DFT results

- LiCoAs (P4/nmm), (001)-oriented surface, 18.2 Å film: SevenNet-0 (machine-learned potential) surface energy 0.3 J m⁻²